Within r2SCAN+rVV10, a random alloy of MgTe0.889Se0.111 (F-43m) is found to have a formation energy per atom of -1.07 eV/atom. Within r2SCAN+rVV10, a chemically disordered alloy of (Sb₀.₂₅Bi₀.₇₅)₂Se₃ (Pnma) is found to have a formation energy per atom of -0.39 eV/atom.